## HfSiO4 (I41/amd), vacancy of Hf next to a vacancy of O, charge -3, spin 1/2, about Cs symmetry, nucleus: O with 1 Si at 1.63 Å and 2 Hf at 2.12 to 2.29 Å, 3.31 Å from the atom with the most spin, mean of 2 alike
HSE06 results
remark: the sign means little, as η is near 1
¹⁷O nuclear quadrupole coupling e²Qq/h: 3.03 MHz
quadrupole asymmetry parameter: 1

## S vacancy in freestanding monolayer 2H-WS2
HSE06 results
remark: such values missed their lab check
charge-state transition level (0/1-) referenced to the VBM: 2.01 eV
charge-state transition level (0/1-) under the CBM: 0.35 eV
absolute (0/-1) transition level (vacuum level = 0): -4.10 eV

## the gas-phase reaction HfCpCl3 + SiH(NH2)3 → HfHCpCl2 + SiCl(NH2)3, second reactant: a molecular model of a hydride on nitride; surface modeled: silicon nitride
CCSD(T)//ωB97X-D3(BJ) results
remark: not checked against measurements
ΔH of reaction at 298 K: 77.8 kJ mol⁻¹

## 4H-silicon carbide, C-site Sb, 4H, hexagonal C site, charge state +1
PBEsol (partly with r2SCAN force constants) + T-matrix results
remark: not checked against measurements; the defect's scattering is probably a little low; a weak resonance can come from the cell's size; from a small supercell, whose images affect the defect strongly
resonance frequency for phonon scattering: 3.8 THz

## monoclinic hafnium oxide (P21/c, #14), H in an interstitial position complexed with Hf-site Sr, net magnetization 1 μB (q = +2), 0 μB (q = +1), metastable geometry for q = +1
HSE06 results
remark: the host itself traps this carrier about as well
charge-state transition level (2+/1+) referenced to the VBM: 0.38 eV
charge-state transition level (2+/1+) under the CBM: 5.34 eV

## HfSiO4 on (001) silicon, O atom (bonded to 3 Hf at 2.05 to 2.22 Å; 7.6 Å into the amorphous HfSiO4 from the interface) in a stack
r2SCAN ΔSCF on HSE06 geometries results
remark: atoms' shifts narrowly missed their lab check; one small model of the interface
ΔBE(O 1s) vs. the amorphous HfSiO4 interior mean: -0.53 eV

## bare Cu(111), reaction HfI4 → HfI3* + I* at a full inhibitor layer of acetic acid (bound by AcOH → C2H3O2* + ½ H2; 6.7 per nm²), less one molecule per cell,, 1.48 nm² cell, gas at 10 Pa
transition-state theory on optB88-vdW//r2SCAN+rVV10 results
remark: not checked against measurements; from a constrained structure, not a true saddle; the inhibitors move aside, over an unknown barrier; the top may be a constrained point on the way into the layer; with estimated vibrations
Arrhenius activation energy for reaction from the adsorbed state (250 °C): 0.88 eV
log10 of the surface reaction rate constant relative to the adsorbed state, k in s⁻¹, T = 250 °C: 5.6
base-10 logarithm of the reverse rate coefficient in s⁻¹ at 250 °C: -11.5
log10 of the reaction probability at 250 °C: -5.1

## bare α-quartz SiO2(0001), closed by siloxane bridges, band of the skeletal bend at N bonded to two C and Hf (mixed with the skeletal bend at Hf bonded to three N and O; 3 modes per cell) at the reacting site after the step Hf(NEtMe)4 → Hf(NEtMe)3* + NEtMe*, slab model with a cell area of 1.4 nm²
r2SCAN+rVV10 results
remark: such values missed their lab check in r2SCAN+rVV10; the product may have lower forms
position of the band's lowest-lying mode in the harmonic approximation: 401 cm-1
ν̃_harm of the band's highest-wavenumber component: 416 cm-1

## Ga-doped wurtzite AlN with Ga on 66.7% of cation sites, σ = 0, single SQS configuration, Ga32Al16N48
PBEsol results
c-axis longitudinal speed of sound under open-circuit conditions: 8.66 km s⁻¹

## interfacial P at coincident Rh(111)/w-AlN(000-1) (N-terminated), 1 solute per 0.75 nm², 4:3 surface unit cell match, twist angle 30°, AlN strain -0.1% and -0.1%
r2SCAN results
remark: this method missed its lab check; an idealized interface, with no sites tried inside the AlN
Rice-Wang change in work of separation per solute atom, solute on the Rh fracture surface (negative if embrittling): -0.22 eV
segregation-induced change in ideal work of fracture per unit area, solute ending up on the Rh fracture surface: -0.05 J m-2

## rearranged amorphous Si3N4 with NH2 and NH groups, one impact of a neutral 15 eV Ar atom, incident along the normal, aimed at a point 0.1 Å from the highest Si atom, on a line that passes 0.60 Å from H 0.7 Å above the top and 0.66 Å from N at the top, slab at 0 K
r2SCAN molecular dynamics results
remark: not checked against measurements; one trajectory, not a mean; a learned potential made the glass
off-normal exit angle of the reflected Ar projectile: 38 deg
deflection angle of the reflected Ar from its incoming direction: 142 deg

## In-Ga-Zn oxide (amorphous, 5:1:6 metal atomic ratio), random atom, in the absence of defects
HSE06 ΔSCF on r2SCAN geometries results
remark: not checked against measurements; a learned potential made the glass
O 1s BE shift vs. the defect-free film's O mean (average of 32 sites): -0.04 eV
minimum ΔEB(O 1s) over 32 sites, referenced to the mean for O in the defect-free film: -0.76 eV
O 1s binding energy minus its mean over O atoms in the defect-free film, highest of 32 sites: 0.97 eV
1σ spread of the O 1s core-level binding-energy shift over 32 sites: 0.34 eV
O 1s core-level shift (CLS) from the mean O 1s binding energy of the defect-free film, averaged over the 5 sites with 2 In and 2 Zn nearest neighbours: -0.05 eV
O 1s core-level shift (CLS) from the mean O 1s binding energy of the defect-free film, averaged over the 5 sites with 3 In and 1 Zn nearest neighbours: -0.15 eV

## splitting of CH3OH* into CH3* and OH* on the CoSi2(111) surface with silicon as the outermost layer
r2SCAN+rVV10//rev-vdW-DF2 results
remark: the same calculation in rev-vdW-DF2 missed its lab check
activation energy from the adsorbed reactant: 1.06 eV
ETS relative to the gas-phase reactant: 0.36 eV

## hydroxylated α-Al2O3(0001), with 15.3 bridging OH per nm², band of the bend of OH bonded to two Al and Hf (the lower in wavenumber of 2 such; 2 modes per cell) at the reacting site before the step O-HfCl3* + H2O → O-HfCl2(OH)* + HCl (earlier: HfCl4 binds at O-H and loses Cl as HCl), 1.4 nm² cell
PBEsol results
remark: not checked against measurements; less sure, as it couples to atoms that were held
absolute IR intensity A per cell (E-field perpendicular to the surface): 2.3 km/mol

## gas-phase dissociative ionization e⁻ + BCl(OtBu) → BCl + OtBu⁺ (rearranged) + 2 e⁻
PBE0-D3(BJ)//ωB97X-D3(BJ) results
remark: not checked against measurements
0 K thermochemical threshold energy: 10.30 eV

## O adlayer on the Ru(0001) surface, periodic surface cell of 1.02 square nanometres
RPBE//rev-vdW-DF2 results
adsorbate formation energy averaged over the layer, 13.8 nm⁻², with the chemical potential set by O2(g): -1.88 eV
adsorbate formation energy averaged over the layer, 15.7 nm⁻², with the chemical potential set by O2(g): -1.74 eV